{"formula": "Hf₂RhAu₃", "sg": "P4mm", "case": "Zr-on-Hf substitution (next to 6 Au and 4 Rh), 1 in 8", "xc": "r²SCAN", "a [Å]": 3.502, "unit-cell edge length c [Å]": 8.712, "average bond length at the dopant site (10 nearest neighbors) [Å]": 2.878, "atomic volume change ΔΩ/Ω_0 [%]": 0.258}
{"formula": "LaNiCu₂", "sg": "P1̄", "xc": "HSE", "calculated VBM–CBM gap [eV]": 0.00}
{"formula": "Hf₃TaRu₂", "sg": "P4/mmm", "xc": "r²SCAN", "N(E) within ~0.4 eV of E_F [states/eV per atom]": 0.585}
{"formula": "HgBiAs", "sg": "R3m", "xc": "PET-OMAD-S (machine-learned potential)", "cell volume per atom [Å3/atom]": 27.3}